First-principles data

## Cu3Al in Pmmn, free-standing 0.49 nm diameter [010] nanowire, with the a axis shorter than b, 8 atoms per repeat, as Al2Cu6
DFT-r2SCAN results
remark: not checked against measurements; magnetic here, unlike the bulk, perhaps spuriously
E − E_bulk per atom at 0 K: 1.119 eV atom⁻¹
energy relative to bulk, normalised to the nominal surface area (T = 0 K): 1.82 J/m^2

## cubic Rh in Fm-3m, cubic, free-standing 1.67 nm diameter [110] nanowire, periodic cell containing 43 atoms
DFT-r2SCAN results
remark: not checked against measurements; magnetic here, unlike the bulk, perhaps spuriously
E − E_bulk per atom at 0 K: 0.515 eV atom⁻¹
energy relative to bulk, normalised to the nominal surface area (T = 0 K): 2.51 J/m^2

## cubic TaN in Fm-3m, cubic, free-standing 1.14 nm thick (111) film, 9-layer slab, Ta-terminated on both sides
DFT-r2SCAN results
remark: not checked against measurements
per-atom excess energy E_exc vs. bulk (0 K, extra atoms vs. Ta metal): 0.287 eV atom⁻¹
excess energy per unit nominal surface area at 0 K with metallic tantalum as the reference for surplus atoms: 2.47 J/m^2

## TaC in Fm-3m, free-standing 0.61 nm diameter [111] nanowire, 20 atoms per repeat, as Ta10C10
DFT-r2SCAN results
remark: not checked against measurements; magnetic here, unlike the bulk, perhaps spuriously
E − E_bulk per atom at 0 K: 1.669 eV atom⁻¹
energy relative to bulk, normalised to the nominal surface area (T = 0 K): 3.63 J/m^2